| formula | symmetry | theory | static εr |
|---|---|---|---|
| triclinic Fe8O9 | P-1, triclinic | r2SCAN+U, with PBEsol+U's ε∞ | 18.0 |